We ran SevenNet-0 (machine-learned potential) on the (001) surface of ZnWO4 (P2/c) (7.5 Å film) and found that its surface energy γ is 1.00 J/m².
We ran DFT (PBEsol) on Se_Sb in GaAlAsSb (No. 25) (12.5% Se substitution) and found that its cell parameter a is 4.207 Å, its lattice parameter b is 4.137 Å, its c lattice constant is 5.895 Å, its average distance from the dopant site to its 4 nearest neighbors is 2.576 Å and its lattice volume change on a per-atom basis is -0.560 %.
When 6R-calcium disilicide is calculated with SCAN, the DOS within ~0.4 eV of EF is 0.148 states/eV per atom.
We ran LAK on Pb2Si4C5Ge (Cm) (remark: doubtful: it includes the strain energy of another functional's geometry) and found that its heat of formation is 0.58 eV atom⁻¹.
We ran DFT (PBE) on In₃Ga₅P₆AsSb (No. 8) and found that its heat of formation is -0.27 eV atom⁻¹.
When the c-silicon (001) surface (d_slab = 10.9 Å, hydrogen termination) is calculated with DFT (PBEsol), the ionization potential is 4.99 eV.
We ran DFT-LDA on an ultrathin sheet of BiInSe₃ (No. 160) (2-layer) and found that its computed minimum direct band gap is 1.048 eV.
When Mg substituting for In in CuAu-I ordered InGaAs2 (P-4m2) (1 in 8) is calculated with DFT (PBE), the substitutional energy is 0.01 eV.
We ran PET-MAD-S 1.6+D3(BJ) (machine-learned potential) on InGa5N6 (R3) and found that its mean atomic volume is 11.9 Å³ per atom.
We ran rev-vdW-DF2 on an ultrathin sheet of ordered Sn₀.₅Ge₀.₅Se (No. 26) (1 monolayer) and found that its average electron effective mass is 0.36 m_0.
When MgCd₂Cl₆ (No. 162) is calculated with GLLB-SC, the average electron effective mass is 0.47 m_0.
When In₅GaP₆ (No. 156) is calculated with PET-OMat-S (machine-learned potential), the arithmetic mean of the Voigt and Reuss shear moduli is 32.65 GPa, the Young's modulus (Voigt–Reuss–Hill average) is 82.87 GPa, the elastic constant C11 is 108.3 GPa, the elastic constant C12 is 38.05 GPa, the elastic constant C13 is 31.01 GPa and the elastic constant C33 is 122.0 GPa.
We ran rSCAN on the Sc₃C₂F (112̄0) surface (No. 164) (6.6 Å thin film) and found that its ionization potential is 3.42 eV.
We ran DFT-LDA on Ge_Al (4-fold site) in Al₂NP (No. 160) (site fraction 1/14) and found that its computed gap between the highest occupied and lowest unoccupied levels is 0.000 eV.
We ran rSCAN on TiSnS4 (Imma) (remark: doubtful: it includes the strain energy of another functional's geometry) and found that its heat of formation is -0.93 eV atom⁻¹.
We ran LAK on the ordered Sr₀.₅Ca₀.₅Te (110) surface (No. 123) (19.4 Å thin film) and found that its electron affinity χ is 2.51 eV.
When the Sr₃Hg₂ (100) surface (No. 127) (9.1 Å thin film) is calculated with DFT (PBE) (remark: doubtful), the DOS within ~0.2 eV of EF is 0.870 states/eV per atom.
When Zr₃O (No. 167) is calculated with DFT (PBEsol), the DOS within ~0.4 eV of EF is 0.615 states/eV per atom.
When the TiCo (110) surface (No. 221) (8.3 Å thin film) is calculated with PET-OMat-S (machine-learned potential), the surface energy γ is 1.70 J/m².
When Sb_Mg (site 3 of 3) in ordered Mg₀.₅Zn₀.₅O (No. 6) (site fraction 1/6) is calculated with DFT (PBEsol), the substitutional energy is 5.34 eV.
We ran DFT (PBE) on a neutral Pd vacancy in HfPdSi (Pnma) (24-atom cell) and found that its average displacement of first-nearest-neighbor atoms away from the defect site is -0.035 Å and its largest atomic shift in the host crystal is 0.099 Å.
When TaSi3C2Ge2 (Pm) is calculated with DFT (PBE), the DOS within ~0.4 eV of EF is 0.216 states/eV per atom.
We ran rev-vdW-DF2 on tin dioxide (No. 186) and found that its harmonic mean of the directional hole effective masses is 1.514 m_0.
When rock-salt niobium carbide (No. 225) is calculated with DFT (PBE), the cell parameter a is 4.487 Å, the calculated density is 7.714 g/cm³, the mean nearest-neighbour distance is 2.244 Å and the smallest interatomic separation is 2.244 Å. In experiments on it, a = 4.47 Å (fcc, 298 K) and the density is 7.79 g/cm³ (B1 (NaCl)).